crystal & system & method & vibrational frequency of F in the fixed host (lower of two modes across the path) [cm⁻¹] & vibrational frequency of F in the fixed host (higher of two modes across the path) [cm⁻¹] \\
\hline
transition state for F diffusion into Co/Si-terminated CoSi2(110) & 1.2 F atoms/nm², between its most stable site up to 2.15 Å deep and that 2.15 to 4.3 Å deep & rev-vdW-DF2 & 253 & 505 \\